Rb2Co2NiS4 (Fmmm) by r²SCAN => V/N 22.2 A^3/atom
Zr$_{2}$PtGe$_{2}$ (P4/mbm), neutral Pt antisite on the Ge site, 30-site supercell, all Δμ = 0 relative to the elemental phases by PBEsol => ΔE$_{f}$ -0.28 eV
ordered PtSe$_{1.5}$Te$_{0.5}$, neutral Pt vacancy (next to 4 Se and 2 Te) in a sheet, 24-atom simulation cell by HSE06+D3(BJ) => calculated energy of the lowest unoccupied state relative to the highest occupied state 0.000 eV
AuAsTe (Pca2$_{1}$), neutral Au antisite on the As site, 24-site supercell, all Δμ = 0 relative to the elemental phases by HSE06+D3(BJ) (remark: doubtful: it includes the strain energy of another functional's geometry) => ΔE$_{f}$ 1.49 eV
BaPdZn$_{2}$ (11-20) (R3m), 6.6 Å thick by r2SCAN+SOC (remark: doubtful: it includes the strain energy of another functional's geometry) => γ$_{surf}$ 0.75 J m-2
Ni$_{5}$ZnP (P4/mmm), C at the P position, on 1 of 4 sublattice sites by HSE06 (remark: doubtful: it includes the strain energy of another functional's geometry) => ΔE$_{sub}$ 3.62 eV
CsPbBiCl$_{6}$ (P312) by PET-OMat-S (machine-learned potential) => bulk elastic modulus 11 GPa
Ca$_{3}$Ni$_{2}$Ga$_{3}$ (P2$_{1}$/m), Sc at the Ca position (9-fold site), on 1 of 12 sublattice sites by r2SCAN+SOC (remark: doubtful: it includes the strain energy of another functional's geometry) => ΔE$_{sub}$ -0.28 eV
Nb2Te (P4/nmm), neutral H interstitial, 24-atom cell, Te-rich by LDA (remark: doubtful: it includes the strain energy of another functional's geometry) => ΔE$_{f}$ -0.54 eV
CaF$_{2}$ (P-62m), neutral H in an interstitial position, 27-atom simulation cell by r²SCAN => largest displacement magnitude among host-lattice atoms 0.561 Å
Pd$_{3}$Au$_{3}$Cu$_{2}$ (1 0 0) (Immm), 7.8 Å thick by PBEsol => density of electronic states g(E) within roughly 0.2 eV on either side of the Fermi level 0.501 states/eV per atom
Co2NiCuAl4 (Pmm2), Rh substituting for Co (site 1 of 2), 1 in 8 by r²SCAN => density of electronic states g(E) within roughly 0.4 eV on either side of the Fermi level 0.370 states/eV per atom